| Compound | Space group | Case | Theory | Remark | Result |
|---|---|---|---|---|---|
| PbCdSSe | #123 | - | SevenNet-l3i5 (machine-learned potential) | without LO-TO splitting | highest phonon wavenumber at q = 0 (without LO–TO splitting) 158 1/cm |
| Al3AsSb2 | P3m1 | - | GGA-PBEsol | - | Debye temperature from elastic wave velocities 301.8 K |
| TaVC2 | P-6m2 | - | GGA-PBE | - | formation energy from the elements -0.40 eV atom⁻¹ |
| ordered Sn$_{0.2}$Si$_{0.8}$C | #156 | - | PET-OMat-S (machine-learned potential) | - | volume 11.6 A^3/atom |
| Zn$_7$SSe$_6$ | #44 | - | PBE+D3(BJ) | - | CBM effective mass 0.11 m_0 |
| HfWNbN$_3$ | #44 | under an applied pressure of 16 GPa | GGA-PBEsol | - | volume 10.2 A^3/atom |
| In$_2$AlAs$_3$ | #44 | - | PET-OMat-S (machine-learned potential) | without LO-TO splitting | highest phonon wavenumber at q = 0 (without LO–TO splitting) 327 1/cm |
| LiAgF$_2$ | #166 | ε = -3% along [1$\bar{1}$00], all other strain components zero | RPBE | - | ΔE vs. the undeformed cell 2.453 meV/atom; uniaxial stress (+ tensile, − compressive) -2.023 GPa |